DFT results

According to r²SCAN, Y$_{4}$PtAsS$_{2}$ (space group P2/m) has a per-atom electron population of the occupied Y(4d) states of 2.0, a mean energy of the filled yttrium 4d states measured from the Fermi level of -3.25 eV, a per-atom electron population of the occupied Pt(5d) states of 9.0, a mean energy of the filled platinum 5d states measured from the Fermi level of -3.63 eV, a per-atom electron population of the occupied As(4s) states of 1.5 and a mean energy of the filled arsenic 4s states measured from the Fermi level of -11.16 eV.
According to r²SCAN, MnNiAs (space group P-62m) has a mean Bader charge on manganese atoms of 0.91 e, a mean Bader charge on nickel atoms of -0.05 e and a mean Bader charge on arsenic atoms of -0.85 e.